Within LDA, a Fe atom occupying a Cu lattice site (Fe_Cu) (site 2 of 2) in trigonal cadmium copper oxide (CdCuO2) (space group P3m1) (25% Fe-doped) is found to have a N(E) within ~0.4 eV of EF of 0.591 states/eV per atom and a largest atomic spin magnetic moment of 3.650 Bohr magnetons.
I substituting for Te (site 3 of 3) in La4S3Te3 (space group Cm) (1 in 9) was studied in PBE+D3(BJ) (remark: doubtful), where its c-axis lattice parameter equals 19.33 Å.
The (10-10) surface of hexagonal manganese bismuth (MnBi) (space group P6_3/mmc) (3.7 Å thick) was studied in PBEsol (remark: doubtful: it includes the strain energy of another functional's geometry), where its surface energy equals 0.80 J/m2.
In the lab, undoped ZnTiO3 (R-3) shows a band gap of 3.1 eV. Within PBEsol, an Au atom occupying a Zn lattice site (Au_Zn) in LN-type zinc metatitanate (1-in-8 replacement) is found to have a calculated width of the largest electronic gap close to EF of 1.615 eV and a calculated occupied-unoccupied gap of 0.000 eV.
An ultrathin sheet of alpha-bismuth selenide (3-layer slab) was studied in r²SCAN+rVV10, where its ionisation energy equals 5.70 eV.
Within PBE, a B1 gallium nitride(001) slab (10.6 Å thick) (remark: doubtful: it includes the strain energy of another functional's geometry) is found to have a surface energy of 0.82 J/m2.
The (11-20) surface of rhombohedral NiPt intermetallic (space group R-3m) (8.1 Å thick) was studied in PBE, where its N(E) within ~0.2 eV of EF equals 1.651 states/eV per atom, its degree of spin polarisation around EF equals -63.87 % and its largest atomic spin magnetic moment equals 0.919 Bohr magnetons.
A neutral vacant Al site (Vac_Al) (site 1 of 3) in triclinic sodium aluminum oxide (Na7Al3O8) (space group P-1) (cell size N_atoms = 36) was studied in PBEsol, where its net spin magnetization integrated over the cell equals 3 Bohr magnetons and its largest atomic spin magnetic moment equals 0.792 Bohr magnetons.
Experimentally, unstrained AuI (AuI type, tetragonal, P42/ncm) has a = 4.35 Å. tetragonal gold(I) iodide (AuI) (space group P4_2/ncm) (ε_biaxial = +3%, strain plane (001)) was studied in PBE+D3(BJ), where its lattice constant a equals 4.398 Å and its c-axis lattice parameter equals 13.47 Å.
Within PBEsol, a rock-salt indium nitride(001) slab (20.9 Å thick) is found to have a surface energy of 0.93 J/m2.
Within LDA, Na2S (space group Fm-3m) is found to have a calculated bandgap of 2.49 eV.
An ultrathin sheet of hexagonal VSSe (space group P6_3mc) (3-layer slab) was studied in PW91, where its N(E) within ~0.2 eV of EF equals 0.806 states/eV per atom.